Calculated properties

RPBE//rev-vdW-DF2 gives the SiH₂CH₃* fragmentation step giving CH₃* + SiH₂* on an Mo(110) slab (remark: not checked against measurements) a reaction energy (each species adsorbed separately) of 0.23 eV.

r2SCAN+rVV10//rev-vdW-DF2 gives the reaction Ni(CH2CHCH2)(Cp)* + H* → Ni(CH2CHCH2)* + CpH* on Ni/Si-terminated NiSi(010) (axes b < a < c) (remark: this method puts whole depositions too far uphill) a reaction energy (each species adsorbed separately) of -2.50 eV.